First-principles data

- cubic titanium iridium boride Ti2Ir6B [Fm-3m]: DFT-PBEsol mean atomic volume 13.6 Å^3/atom